HoHBr2 (P63/mmc) was studied in rev-vdW-DF2 (remark: 4f moments left out), where its net magnetic moment per unit area of a freestanding monolayer equals 0 μB per nm².